When the reaction O-H* + SiH2I2 → O-SiH2I* + HI at a full inhibitor layer of (dimethylamino)trimethylsilane (bound by SiMe3(NMe2) + H* → SiC3H9* + C2H7N; 0.7 per nm²) on methyl-functionalized amorphous SiO2 (model of SiOCH) with 2.8 Si-CH3/nm² and 1.4 OH/nm² (1.45 nm² surface unit cell) is calculated with HSE06-D3(BJ)//r²SCAN+rVV10 (remark: not checked against measurements; one patch of a glass that a learned potential made; the slab may have a lower form), the transition-state energy relative to the separated reactants is 0.66 eV, the activation barrier relative to the adsorbed state is 1.45 eV, the shift of the transition-state energy by the inhibitor, inhibited less uninhibited surface, each at its best site is 0.57 eV, the reaction energy before product desorption, relative to the separated reactants is -0.30 eV and the net reaction energy with reactants and products at infinite separation is 0.10 eV.
We ran r²SCAN+rVV10 on the reaction [C8H17O3P]H* + HfCp(NMe2)3 → [C8H17O3P]Hf(C5H5)(NMe2)2* + HNMe2 (HfCp(NMe2)3 = (cyclopentadienyl)tris(dimethylamido)hafnium) at a full inhibitor layer of octylphosphonic acid (bound by OctPO3H2 → PC8H18O3* + ½ H2; 5.4 per nm²), less one molecule per cell, on bare W(110) (1.48 nm² cell) (remark: not checked against measurements; from a constrained structure, not a true saddle; the reference layer relaxed to a lower form) and found that its transition-state energy relative to the separated reactants is 6.81 eV and its activation barrier relative to the adsorbed state is 7.49 eV.
We ran HSE06-D3(BJ)//r²SCAN+rVV10 on the reaction Mo(PhEt)2 → Mo(PhEt)* + PhEt (Mo(PhEt)2 = bis(ethylbenzene)molybdenum) at a full inhibitor layer of acetylacetone (enol) (bound by Hacac + NH2* → C5H7O2* + NH3; 3.4 per nm²), less one molecule per cell, on NH2/NH-terminated amorphous Si3N4 (4.3 NH2/nm², 4.3 NH/nm²) (1.16 nm² surface unit cell) (remark: not checked against measurements; from a constrained structure, not a true saddle; its edge-sharing tetrahedra may be unusually reactive; one patch of a glass that a learned potential made; the slab has a lower form; the true top may be higher) and found that its transition-state energy relative to the separated reactants is 2.68 eV and its shift of the transition-state energy by the inhibitor, inhibited less uninhibited surface, each at its best site is 1.98 eV.
We ran r²SCAN+rVV10 on the reaction Ru(EtCp)2 → C14H17Ru* + H* (by C-H scission, on the surface's metal atoms; Ru(EtCp)2 = bis(ethylcyclopentadienyl)ruthenium) at a full inhibitor layer of benzotriazole (bound by benzotriazole → C6H4N3* + ½ H2; 5.0 per nm²) on bare TiN(100) (1.78 nm² cell) (remark: not checked against measurements; from a constrained structure, not a true saddle) and found that its transition-state energy relative to the separated reactants is 4.41 eV, its activation barrier relative to the adsorbed state is 5.09 eV and its shift of the transition-state energy by the inhibitor, inhibited less uninhibited surface, each at its best site is 4.08 eV.
We ran r²SCAN on r²SCAN+rVV10 geometries on the reaction Si-N + NH3 → Si-NH2 + H-N of one molecule with one Si-N bond in Si4O5N2 in the amorphous state (average of 3 typical bonds) (remark: barely checked against measurements; a learned potential made the glass; probably about 0.2 eV too low, to judge by coupled cluster on molecules; at some sites the attacked bond doesn't fully break; at some sites a higher saddle may lie on the way) and found that its reaction barrier measured from the free molecule and the empty glass is 2.49 eV.
When the reaction O-H* + MoO2Cl2 → O-MoO2Cl* + HCl at a full inhibitor layer of (dimethylamino)trimethylsilane (bound by SiMe3(NMe2) + H* → SiC3H9* + C2H7N; 2.7 per nm²), less one molecule per cell, on amorphous Al2O3 surface bearing 7.2 OH groups per nm² (1.11 nm² surface unit cell) is calculated with r²SCAN+rVV10 (remark: not checked against measurements; one patch of a glass that a learned potential made; the slab has a lower form), the transition-state energy relative to the separated reactants is -0.73 eV, the activation barrier relative to the adsorbed state is 0.72 eV, the reaction energy before product desorption, relative to the separated reactants is -1.03 eV and the net reaction energy with reactants and products at infinite separation is -0.76 eV.
We ran rev-vdW-DF2//r²SCAN+rVV10 on the reaction Hf(MeCp)2Me(OMe) → Hf(MeCp)2(OMe)* + Me* (Hf(MeCp)2Me(OMe) = methoxo(methyl)bis(methylcyclopentadienyl)hafnium) at a full inhibitor layer of acetic acid (bound by AcOH → C2H3O2* + ½ H2; 7.6 per nm²), less one molecule per cell, on bare Ru(0001) (1.57 nm² cell) (remark: not checked against measurements; a surface atom is drawn up, over an unknown barrier; from a constrained structure, not a true saddle; the inhibitors move aside, over an unknown barrier) and found that its transition-state energy relative to the separated reactants is 4.09 eV, its activation barrier relative to the adsorbed state is 4.60 eV and its shift of the transition-state energy by the inhibitor, inhibited less uninhibited surface, each at its best site is 5.30 eV.
When the reaction SiH2I2 → SiHI2* + H* on bare Cu(111) (0.88 nm² cell) is calculated with rev-vdW-DF2//r²SCAN+rVV10 (remark: r2SCAN+rVV10 missed its lab check on barriers), the transition-state energy relative to the separated reactants is -0.77 eV.